compound & symmetry & system & theory & work function [eV] \\
\hline
Ti$_{4}$AlSb & - & (110) film, thickness: approx. 10 Å, indexing: ordered cell, substitution: Ta for outermost Ti & HSE06 & 3.54 \\
AgAuCuSn & P3m1 & (11-20) surface, 4.2 Å film & PBEsol & 4.40 \\